First-principles data

Task: estimate the VASP (PBEsol, Makov-Payne) result for complex of a 4-fold coordinated vacancy with neighboring Ti and Sr atoms in HfO₂ for Δμ(O) = −3 eV.
Answer: thermal ionization energy of the first trapped electron 1.08 eV, relaxation energy of the first added electron 0.894 eV and U (correlation energy) 0.573 eV